Calculated properties

DFT-r2SCAN run on Ba-Au-In compound BaAuIn6 [P4/mmm] finished: states at the Fermi level per eV per atom of its element (Ba 5d) = 0.33, states at the Fermi level per eV per atom of its element (Au 5d) = 0.060, states at the Fermi level per eV per atom of its element (In 5s) = 0.064, states at the Fermi level per eV per atom of its element (In 5p) = 0.25
DFT-r2SCAN run on strontium gold scandium oxide SrAu3Sc4O12 [Im-3] finished: states at the Fermi level per eV per atom of its element (Sr 4d) = 0.14, states at the Fermi level per eV per atom of its element (Au 5d) = 0.73, states at the Fermi level per eV per atom of its element (Sc 3d) = 0.023, states at the Fermi level per eV per atom of its element (O 2p) = 0.42
DFT-r2SCAN run on yttrium iron gallium carbide Y2FeGaC [P4/mmm] finished: states at the Fermi level per eV per atom of its element (Y 4d) = 0.45, states at the Fermi level per eV per atom of its element (Fe 3d) = 0.41, states at the Fermi level per eV per atom of its element (Ga 4s) = 0.021, states at the Fermi level per eV per atom of its element (Ga 4p) = 0.47, states at the Fermi level per eV per atom of its element (C 2p) = 0.18
DFT-r2SCAN run on Pr-Ni-Ga compound Pr3Ni6Ga2 [Im-3m] finished: states at the Fermi level per eV per atom of its element (Pr 5d) = 0.81, states at the Fermi level per eV per atom of its element (Ni 3d) = 0.44, states at the Fermi level per eV per atom of its element (Ga 4s) = 0.033, states at the Fermi level per eV per atom of its element (Ga 4p) = 0.72
DFT-r2SCAN run on lanthanum gallium silicide La3GaSi2 [Pnma] finished: states at the Fermi level per eV per atom of its element (La 5d) = 0.74, states at the Fermi level per eV per atom of its element (La 4f) = 0.055, states at the Fermi level per eV per atom of its element (Ga 4s) = 0.049, states at the Fermi level per eV per atom of its element (Ga 4p) = 0.14, states at the Fermi level per eV per atom of its element (Si 3p) = 0.18
DFT-r2SCAN run on Tm-Pt compound Tm5Pt3 [P6_3/mcm] finished: states at the Fermi level per eV per atom of its element (Tm 5d) = 0.92, states at the Fermi level per eV per atom of its element (Pt 5d) = 0.14
DFT-r2SCAN run on magnesium copper aluminum silicide Mg3CuAl3Si2 [P-62m] finished: states at the Fermi level per eV per atom of its element (Cu 3d) = 0.11, states at the Fermi level per eV per atom of its element (Al 3p) = 0.26, states at the Fermi level per eV per atom of its element (Si 3p) = 0.29
DFT-r2SCAN run on yttrium cobalt telluride Y12Co5Te [Immm] finished: states at the Fermi level per eV per atom of its element (Y 4d) = 0.48, states at the Fermi level per eV per atom of its element (Co 3d) = 0.42, states at the Fermi level per eV per atom of its element (Te 5s) = 0.043, states at the Fermi level per eV per atom of its element (Te 5p) = 0.10
DFT-r2SCAN run on Sr-Cu-Ag-Ga compound Sr2Cu3AgGa4 [P-4m2] finished: states at the Fermi level per eV per atom of its element (Sr 4d) = 0.54, states at the Fermi level per eV per atom of its element (Cu 3d) = 0.11, states at the Fermi level per eV per atom of its element (Ag 4d) = 0.079, states at the Fermi level per eV per atom of its element (Ga 4s) = 0.048, states at the Fermi level per eV per atom of its element (Ga 4p) = 0.63
DFT-r2SCAN run on Co4Ni15Ga [P4/mmm] finished: states at the Fermi level per eV per atom of its element (Co 3d) = 1.30, states at the Fermi level per eV per atom of its element (Ni 3d) = 0.77, states at the Fermi level per eV per atom of its element (Ga 4s) = 0.058, states at the Fermi level per eV per atom of its element (Ga 4p) = 0.19
DFT-r2SCAN run on Mg-Zr compound Mg2Zr [C2/m] finished: states at the Fermi level per eV per atom of its element (Zr 4d) = 1.17
DFT-r2SCAN run on Sr3LaB24 [Cmmm] finished: states at the Fermi level per eV per atom of its element (Sr 4d) = 0.11, states at the Fermi level per eV per atom of its element (La 5d) = 0.29, states at the Fermi level per eV per atom of its element (La 4f) = 0.064, states at the Fermi level per eV per atom of its element (B 2p) = 0.031